{"compound": "AuSnAs", "space_group": "C2, #5", "method": "HSE06", "computed band gap [eV]": 0.20}